DFT results

formula & system & method & remark & core-level Si 2p binding-energy shift (relative to the mean line inside the Si without the defect) [eV] \\
\hline
SiO2 on Si(001) (model 3) & Si atom (bonded to 1 H at 1.59 Å and 3 Si at 2.33 to 2.34 Å; bonded to the added H; 8.6 Å into the Si from the interface) at interstitial H (charge +1; 8.3 Å into the Si from the interface) in a stack & HSE06 ΔSCF & atoms' shifts narrowly missed their lab check; one small model of the interface; the frozen core made Si's shifts 12% too large in test molecules & 1.14 \\